Computed values

(2×2) phase of fcc-site O on Ir(111) at 1/4 ML coverage, surface Ir atom (bonded to 9 Ir, and to C of the adsorbate; 1.1 Å below the adsorbate-free surface's top heavy atom) beside reacted Co(CO)3(NO) (split into C2CoNO3 (on Ir) and CO (on Ir and O)), at a coverage of 0.98/nm²; r2SCAN+rVV10 (remark: other products may be lower); smallest bonded Ir–Ir distance: 2.67 angstrom; maximum bond distance r_max(Ir–Ir): 2.83 angstrom; d(Ir–C_ads): 1.96 angstrom